{"compound": "Nb2BiS6", "space_group": "C2/m", "method": "OFR2", "calculated bandgap [eV]": 0.00}
{"compound": "trigonal W2MoSiC4", "space_group": "P3m1, trigonal", "system": "-2% biaxial strain in the (0001) plane", "method": "HISS", "calculated bandgap [eV]": 0.00}
{"compound": "Ni5O8", "space_group": "F-43m", "method": "r2SCAN+rVV10", "remark": "doubtful", "calculated bandgap [eV]": 0.00}
{"compound": "Mg2RuH6", "space_group": "Fm-3m", "system": "+2% uniaxial strain along [111], other dimensions held", "method": "HSE06", "calculated bandgap [eV]": 4.53}
{"compound": "monoclinic Sb2SSeTe", "space_group": "C2/m, monoclinic", "system": "-1% biaxial strain in the (100) plane", "method": "rev-vdW-DF2", "calculated bandgap [eV]": 0.00}
{"compound": "rhombohedral Ga4Al3PAs6", "space_group": "R3m, rhombohedral", "method": "TASK", "calculated bandgap [eV]": 1.94}
{"compound": "cubic PuTe", "space_group": "Pm-3m, cubic", "method": "HSEsol", "calculated bandgap [eV]": 0.00}
{"compound": "Na2HgSiS3Se", "space_group": "Cm", "method": "M11", "calculated bandgap [eV]": 6.52}
{"compound": "orthorhombic W2Ru5Ni", "space_group": "Amm2, orthorhombic", "system": "+2% biaxial strain in the (001) plane", "method": "HSEsol", "calculated bandgap [eV]": 0.00}
{"compound": "trigonal ordered Sn0.5Si0.375Ge0.125", "space_group": "P3m1, trigonal", "system": "+1.5% biaxial strain in the (0001) plane", "method": "HSE06", "calculated bandgap [eV]": 0.57}
{"compound": "TiPd3", "space_group": "Pmmn", "system": "+1.5% biaxial strain in the (001) plane", "method": "r2SCAN", "calculated bandgap [eV]": 0.00}
{"compound": "rhombohedral ordered PbHf0.6Ti0.4O3", "space_group": "R3m, rhombohedral", "system": "at 10 GPa", "method": "r2SCAN", "calculated bandgap [eV]": 2.93}